First-principles data

Compound; Case; Theory; Work function [eV]
cubic Laves phase CaIr2; (111) face; DFT-r2SCAN; 2.60